Computed values

At the DFT-r2SCAN level, Sr3Ag7Al2 [R-3m] shows a V<sub>zz</sub> at the Al nucleus of -1.27 ×10²¹ V/m², an aluminum electric field gradient (EFG) asymmetry parameter of 0.00, a magnitude of the Al quadrupole coupling constant of 4.50 MHz and an Al NQR frequency ν<sub>NQR</sub> (highest line) of 1.35 MHz.